At the DFT (r2SCAN) level, the Rh_{In} defect in indium monophosphide (InP) (net magnetization 1 μB (q = +1), 2 μB (q = 0)) (remark: the spin is unsure; from an extrapolated curve; such barriers missed their lab check, and real ones can be far lower) shows a classical electron trapping barrier from configuration-coordinate potential energy curves, defect charge +1 before capture of 0.36 eV and a ΔE_b for hole capture, q = 0 (classical, from potential energy curves along the configuration coordinate) of 0.16 eV.
At the RPBE//rev-vdW-DF2 level, RhCl(CO)2(ads) → RhCl(CO)(ads) + CO(ads) on B-covered Rh(211), initial B coverage 10.3 atoms nm⁻² (supercell area of 1.07 nm²) shows a saddle-point energy with respect to the gaseous reactant of -2.31 eV and a change in transition-state energy from the clean surface, with both energies relative to the gas of 0.31 eV.
According to hybrid DFT (HSE06), interstitial Ru in 4H-SiC [P63mc] (4H polytype, charge -1, spin 1/2, about C1 symmetry, nucleus: Si with 4 C at 1.86 to 2.01 Å and 1 Ru at 2.28 Å, 2.28 Å from the atom with the most spin) (remark: the isotropic part lacks core polarization) has a ²⁹Si isotropic hyperfine coupling constant of 15.1 MHz and an anisotropic HF interaction constant b for ²⁹Si (defined by A∥ = a + 2b) of -0.71 MHz.
According to hybrid DFT (HSE06), the Sc_{Hf} defect in ordered Hf0.5Zr0.5O2 [Pc, #7] (polar orthorhombic phase, Hf and Zr in alternate (001) planes, charge +1, spin 1, about C1 symmetry, nucleus: Sc with 7 O at 2.08 to 2.25 Å, part of the defect, 2.15 Å from the atom with the most spin) (remark: not checked against measurements; a lower, rearranged state exists; the sign means little, as η is near 1) has a ⁴⁵Sc quadrupolar coupling constant C_Q of 13.3 MHz and a quadrupolar asymmetry parameter η_Q of 0.98.
At the transition-state theory on rev-vdW-DF2//r2SCAN+rVV10 level, the etch step (*GeH)(*Si)2SiH + HF(g) → (*Si)2SiHF + *GeH2 (HF breaking the Si-Ge dimer bond) on Si0.5Ge0.5(100)-(2×1), with one H on each dimer atom (at the Si that starts bonded to H at 1.49, Si at 2.35, Si at 2.36 and Ge at 2.46 Å, whose 2.46 Å bond breaks, 1.22 nm² cell) (remark: r2SCAN+rVV10 missed its lab check on barriers; one random arrangement of the alloy) shows a log10(k/s⁻¹) for barrier crossing from the adsorbed state at 25 °C of -9.0 and a log10(k/s⁻¹) for barrier crossing from the adsorbed state at 250 °C of 0.1.
At the r2SCAN+rVV10 level, the reaction O-H* + ZrCl4 → O-ZrCl3* + HCl (first ligand exchange) on hydroxyl-covered (0001) face of hexagonal La2O3 with an areal density of 10.0 OH nm⁻² (1.20 nm² supercell) (remark: a more strongly bound state lies off this path; other bonds change too) shows a change in zero-point energy on adsorption, before reaction of 0.02 eV.
According to RPBE on r2SCAN geometries, one impact of a neutral 35 eV Ar atom on bare MgO(100) (incident along the normal, aimed at a point 0.1 Å from the highest atom, which is O, on a line that passes 0.09 Å from O at the top and 0.10 Å from Mg 2.1 Å below the top, slab at 0 K, at the moment of the greatest force on the projectile) (remark: not checked against measurements; one trajectory, not a mean) has an E_pot − E_pot(slab at rest, projectile at ∞) of 12.72 eV.
According to binary-encounter-Bethe (BEB) theory on Hartree-Fock orbitals with an ωB97M-V threshold, gaseous InH2(NH2) (name: amidodihydridoindium) (remark: this method missed its lab check) has a total electron ionization (EI) cross-section maximum of 7.61 Å².
At the harmonic transition-state theory on RPBE//rev-vdW-DF2 level, the SiH4* + I* → SiH3* + HI* step on Si-terminated MoSi2(112) (tetragonal phase) at 5.6 nm⁻² I precoverage (supercell area of 1.24 nm²) (remark: the surface itself rearranges; the layer rearranges into a higher form than its reference, and a lower one may exist; the search may have missed a lower arrangement of the layer) shows a log10 of the site-normalized forward rate constant in s⁻¹ at unit coverages, 200 °C of -7.4, a log10 of the site-normalized forward rate constant in s⁻¹ at unit coverages, 300 °C of -4.0 and a log10 of the site-normalized forward rate constant in s⁻¹ at unit coverages, 400 °C of -1.6.
According to transition-state theory on rev-vdW-DF2//r2SCAN+rVV10, the etch step (*NH)2(*O)Si(OH) + H2O(g) → (*NH)2Si(OH)2 + *OH (H2O breaking the Si-O back bond) on amorphous Si2N2O with 1.7 NH2, 3.4 OH and 3.4 NH per nm² (at the Si that starts bonded to O at 1.62, O at 1.66, N at 1.70 and N at 1.73 Å, whose 1.66 Å bond breaks, 1.18 nm² cell) (remark: r2SCAN+rVV10 missed its lab check on barriers; a lower path may exist; its edge-sharing tetrahedra may be unusually reactive; one patch of a glass that a learned potential made; one site of one small amorphous model; the surface is metastable, as it has a lower form) has a decadic logarithm of the barrier-crossing frequency per vacant site in s⁻¹ from the gas at 1 Torr and 25 °C of -21.8, a decadic logarithm of the barrier-crossing frequency per vacant site in s⁻¹ from the gas at 1 Torr and 250 °C of -11.5, a decadic logarithm of the barrier-crossing frequency per vacant site in s⁻¹ from the gas at 1 Torr and 600 °C of -5.8, a log10(k/s⁻¹) for barrier crossing from the adsorbed state at 25 °C of -21.7, a log10(k/s⁻¹) for barrier crossing from the adsorbed state at 250 °C of -6.9 and a log10(k/s⁻¹) for barrier crossing from the adsorbed state at 600 °C of 0.9.
At the r2SCAN+rVV10 level, the band of the rock of CH3 bonded to N (the higher in wavenumber of 2 such; one mode per cell) at the reacting site after the step SiMe3(NMe2) → SiMe3* + NMe2* on clean InAs(110) (1.6 nm² surface cell) (remark: the product may have lower forms) shows a harmonic vibrational frequency of 1246 cm⁻¹.
At the r2SCAN+rVV10 level, (001)-oriented polar orthorhombic Hf0.5Zr0.5O2 (space group Pca2_1) between short-circuited (110)-oriented molybdenum electrodes (8 cation planes, ordered alloy, coherently strained bcc Mo, abrupt single-domain, P (vs cubic fluorite) from bottom to top, H_i between cation planes 5 and 6 from the bottom, 1 per 79 Å², neutral cell) (remark: not checked against measurements) shows a distance from the added H to the nearest O after relaxation of 0.97 angstrom and a distance from the added H to the nearest Hf after relaxation of 2.44 angstrom.
At the rev-vdW-DF2 level, an ordered monolayer of the amine C18H39N (R-NH2 → RNH2*, R = octadecyl) on pristine Ti(0001) (molecules packed at 5.39 per nm², 2 to a cell) (remark: r2SCAN+rVV10's magnetism here may be an artefact; without spin, though the layer may be magnetic) shows a no. of gauche bonds in tails of 0 per cell, a mean number of adsorbate–substrate bonds of 1 per molecule and a mean bond length between adsorbate N and surface Ti of 2.25 angstrom.
At the DFT (r2SCAN) level, Ca_{Al}-F_{O} in alpha-aluminum(III) oxide (net charge -2 e) shows a Bader effective charge of an individual Al atom at a distance of 2.8 Å from the defect center of 2.52 e, a mean net Bader charge of 2 oxygen atoms located 3.1 Å from the center of the defect (algebraically lower of 2 site types there) of -1.69 e, a net Bader charge of one oxygen atom located 3.1 Å from the center of the defect, for the higher-valued of 2 kinds of site there of -1.63 e, a Bader effective charge of an individual O atom at a distance of 3.4 Å from the defect center of -1.64 e and a Bader effective charge of an individual O atom at a distance of 3.6 Å from the defect center of -1.67 e.
At the PBEsol ΔSCF on r2SCAN+rVV10 geometries level, a Si atom (in Cl4Si2; bonded to 3 Cl and Si) of reacted Si2Cl6 (split into Cl4Si2 (on O) and 2 × Cl (on Hf)) on hydroxylated monoclinic HfO2(-111) slab carrying 2.3 terminal OH groups, 2.3 bridging OH groups and 2.3 H2O molecules per square nanometer of surface (θ = 0.76 nm⁻²) (remark: not checked against measurements; other products may be lower) shows a ΔBE(Si 2p3/2) vs. Si bonded to 3 Cl and Si in Si2Cl6(g) of -1.79 eV.
At the binary-encounter-Bethe (BEB) theory on G0W0 levels//ωB97X-D3(BJ) level, gaseous Pt(acac) (name: (acetylacetonato)platinum) (remark: not checked against measurements) shows an ionization rate constant K_iz for Maxwellian electrons at T_e = 2 eV of 1.3e-15 m³/s, an ionization rate constant K_iz for Maxwellian electrons at T_e = 3 eV of 7.9e-15 m³/s, an ionization rate constant K_iz for Maxwellian electrons at T_e = 5 eV of 4.1e-14 m³/s and an ionization rate constant K_iz for Maxwellian electrons at T_e = 10 eV of 1.8e-13 m³/s.
At the RPBE level, columbium (Nb) [Im-3m, #229] (tensile loading in the [111] direction, uniaxial stress state) (remark: past the first instability in r2SCAN) shows a Cauchy stress at 30% tensile strain of 24.6 GPa, a Cauchy stress at 32.5% tensile strain of 25.5 GPa, a Cauchy stress at 35% tensile strain of 26.0 GPa, a Cauchy stress at 37.5% tensile strain of 25.6 GPa and a Cauchy stress at 40% tensile strain of 24.3 GPa.
According to DFT (LDA), the parallel AbC AbbA stacking of a GaSe-prototype AlSe layer on a ZrS2 layer (stacking sequence read from the bottom up, capital letters denote anions, lattice-matched by strain) (remark: not checked against measurements) has a vertical distance between the nearest atomic planes of adjacent layers of 2.912 angstrom, an electrostatic potential difference (vacuum above minus vacuum below) of 166.4 mV, an interlayer shear phonon frequency with the layers treated as rigid of 19.8 cm⁻¹ and an interlayer breathing mode frequency in the rigid-layer approximation of 37.9 cm⁻¹.
According to BEEF-vdW on rev-vdW-DF2 geometries, an ordered monolayer of the phosphonic acid C12H24F3O3P (R-PO(OH)2 → RPO3H* + H*, R = 12,12,12-trifluorododecyl, H* on a surface anion) on bare w-ZnO(10-10) (molecules packed at 3.98 per nm², 2 to a cell) (remark: not checked against measurements; protons moved, so the layer isn't quite the equation's product) has a ΔE_rxn per molecule (vs uncoated surface + gas, negative if favourable) of -3.31 eV.
According to HSE06-D3(BJ)//r2SCAN+rVV10 with a CCSD(T) cluster correction, the etch step (*O)3Si(OCH3) + HF(g) + HF(g) → (*O)2SiF(OCH3) + *OH + HF(g) (HF breaking the Si-O back bond, with a second HF as the proton's relay) on α-cristobalite SiO2(101) with a surface OCH3 density of 4.9 nm⁻² (cell area 1.63 nm²) (remark: not checked against measurements) has a pre-reaction coadsorption energy of the two molecules (negative values indicate binding) of -0.82 eV, a ΔE (separated reactants → separated products) of 0.51 eV and a ΔE_rxn from isolated reactants to adsorbed products (before desorption) of 0.17 eV.
At the harmonic transition-state theory on optB88-vdW//rev-vdW-DF2 level, the reaction Ir(EtCp)(cod)* → Ir(cyclo[C(CHCH3)CHCHCHCH])(cod)* + H* on Ir(211) (cod: 1,5-cyclooctadiene) (remark: the same calculation in rev-vdW-DF2 missed its lab check on barriers; an adsorbate's ring lies on the surface, and has nearly left its metal) shows a log₁₀ of the forward rate constant k_f (s⁻¹) at 200 °C of 5.7, a log₁₀ of the forward rate constant k_f (s⁻¹) at 300 °C of 7.1, a log₁₀ of the forward rate constant k_f (s⁻¹) at 400 °C of 8.0 and a log10 k_b (s⁻¹ per site, unit coverages) at 300 °C of -4.3.
At the DFT (r2SCAN) level, an O atom (bonded to 3 In and 1 Zn; 3.12 Å from the defect) at an O vacancy holding two H (charge +2; as one H on metal and a hydroxyl; the missing O was bonded to 3 In and 1 Zn; nearest metals Zn at 1.8 Å, In at 2.2 Å, In at 2.3 Å, In at 2.8 Å and In at 3.0 Å) in amorphous oxide of In and Zn in the atomic ratio 1:1 (remark: not checked against measurements; a learned potential made the glass; without the cell's charged background, about 0.2 eV higher per unit of positive charge; with the core hole its sign may differ) shows an initial-state oxygen 1s core-electron binding energy minus its mean value in the film without defects of 0.45 eV and a defect-induced initial-state shift in the O 1s binding energy of the same atom of 0.12 eV.
At the rev-vdW-DF2//r2SCAN+rVV10 level, the reaction Ba* + 2 F* + 2 SiI4(g) → Ba vacancy + BaI2(g) + 2 SiFI3(g) at a top Ba atom (originally bonded to 7 F) on (111) facet of BaF2 (1.48 nm² supercell) (remark: r2SCAN+rVV10 missed its lab check on which materials etch) shows an overall reaction energy, normalized per atom removed of 4.08 eV.
At the hybrid DFT (HSE06) level, Pt_{Si}-Se_{Si} in elemental silicon (Si) (charge +1, spin 1/2, about C1 symmetry, nucleus: Si with 3 Si at 2.33 to 2.37 Å and 1 Pt at 2.34 Å, 2.34 Å from the atom with the most spin) (remark: sensitive to the k-mesh; rough, as it's sensitive to the k-mesh; the isotropic part lacks core polarization) shows a ²⁹Si principal hyperfine coupling constant (smallest in magnitude) of -81.3 MHz, an intermediate-magnitude principal value of the ²⁹Si hyperfine tensor of -82.8 MHz and a ²⁹Si principal hyperfine coupling constant of largest magnitude of -148 MHz.
According to transition-state theory on PBEsol with r2SCAN+rVV10's prefactor, Ag/Pt(100), single adatom at a close-packed step (remark: the same calculation in r2SCAN+rVV10 missed its lab check on barriers) has a terrace hopping rate per path at 25 °C of 330 s⁻¹, a terrace hopping rate per path at 100 °C of 31000 s⁻¹, a terrace hopping rate per path at 250 °C of 5.7e+06 s⁻¹ and a terrace hopping rate per path at 400 °C of 1e+08 s⁻¹.
According to ωB97X-D3(BJ), the gas-phase reaction CoCp2 + C6H5OH → Co(OC6H5)Cp + CpH (second reactant: a molecular model of a phenolic hydroxyl; surface modeled: an oxidised carbon mask, or a resist) (remark: a ground state's spin is unsure) has a Co-O bond length in the first product (bond formed by the reaction) of 1.79 angstrom, a Mayer bond order of the new Co-O bond in the first product of 0.86 and a Hirshfeld charge of Co in the first product of 0.40 e.
At the LAK on r2SCAN geometries level, SnO2 (P42/mnm) with I on 1.04% of the O sites (5.7×10²⁰ cm⁻³) (periodic array of neutral dopants, at the undoped r2SCAN lattice, site symmetry m, no spin-orbit coupling) (remark: not checked against measurements; another form is close in energy, and other methods may prefer it) shows a number of free electrons donated by each dopant atom of 1.
According to r2SCAN+rVV10, the reaction H2 → H* + H* (dissociative adsorption) on Ag(111) clean surface (1.15 nm² supercell) (remark: this method missed its lab check on barriers) has an activation energy from the adsorbed state of 1.10 eV, a ΔE_TS with reactants at infinite separation as reference of 1.06 eV, a reverse barrier of 0.53 eV and an overall reaction barrier, maximum energy rise from any state to a subsequent state of 1.10 eV.
According to rev-vdW-DF2, the band of the antisymmetric deformation of CH3 bonded to three Ru (2 modes per cell) at the reacting site after the step NMe2* → NMe* + CH3* (earlier: NMe2 is adsorbed alone) on bare Ru(0001) (1.0 nm² cell) (remark: not checked against measurements; the product may have lower forms) has an IR intensity per cell with the field normal to the surface of 0.0 km/mol.
According to detailed balance with unit sticking on r2SCAN+rVV10//rev-vdW-DF2, SiBr2I2 adsorbed on the (110) facet of Mo5Si3 with Si as the terminating layer (remark: the same calculation in rev-vdW-DF2 missed its lab check on binding energies) has a log10(k_des/s⁻¹) at 200 °C of -7.2, a log10(k_des/s⁻¹) at 300 °C of -2.9 and a log10(k_des/s⁻¹) at 400 °C of 0.1.
At the rev-vdW-DF2 level, the reaction H2* + F* → HF* + H* on Si-terminated ZrSi2(021) (axes c < a < b) shows a r‡(H–H), breaking bond of 0.86 angstrom, a length of the forming H-F bond in the transition state of 1.42 angstrom, a TS imaginary mode frequency with a frozen slab (absolute value) of 371 cm⁻¹, a Bader charge on the adsorbate in the transition state (net) of -0.74 e and a zero-point vibrational energy correction to the forward reaction barrier of -0.04 eV.
At the rev-vdW-DF2 level, an ordered monolayer of the amine C6H7N (R-NH2 → RNH2*, R = phenyl) on bare Re(0001) (4.36 molecules per nm², 2 per cell) (remark: not checked against measurements; not every molecule is bonded to the surface) shows a ΔE_rxn per molecule (vs uncoated surface + gas, negative if favourable) of -1.12 eV and a reaction energy per unit area relative to the uncoated surface and gas-phase molecules (negative = favorable) of -4.9 eV/nm².